{"compound": "Sn4CuRh", "space_group": "#140", "method": "r2SCAN", "lightness in the CIE L*a*b* color space": 83, "CIE 1976 a* coordinate": 1, "color parameter b*": 0.00, "metric chroma C*_ab": 1}
{"compound": "LaPd6Sb4", "space_group": "P-6m2", "method": "r2SCAN", "lightness in the CIE L*a*b* color space": 74, "CIE 1976 a* coordinate": 4, "color parameter b*": 5, "metric chroma C*_ab": 6}